Simulation summary

At the HSE06@PBE level, the (010) surface of RbInBr4 (space group P21/c) (10.8 Å film) shows a calculated E_gap of 3.49 eV.